Simulation summary

Calculations on VMn3Te8 in R-3m with HSE06 hybrid DFT yield a net moment of 0.89 μB/atom.
Calculations on ZnRh7 in Fm-3m with DFT (PBEsol) yield a longitudinal speed of sound in a polycrystal of 6.138 km/s, a transverse speed of sound in a polycrystal of 3.397 km/s and an elastic Debye temperature of 473.6 K.
With r2SCAN+D3(BJ), we obtain for MnBr2 in C2/m a hole mass (harmonic mean over directions) of 1.028 m_e and a largest spin moment on one atom of 4.596 μB. Experimentally, MnBr2 (trigonal, P-3m1) has an ordered moment of 5 μB (for Mn, 1.35 K).
With OFR2, we obtain for Ti3VC4 in Cmmm a density of states within about 0.2 eV of the Fermi level of 0.321 states/eV per atom.